DFT results

| formula | symmetry | theory | remark | AuCu₃–AuAg₃ mixing energy (Pm3̄m endmembers as reference) [meV/atom] |
|---|---|---|---|---|
| AuCuAg2 | P4/mmm | MACE-MPA-0 (machine-learned potential) | doubtful: the cell and its end members may not have kept one structure | 56.03 |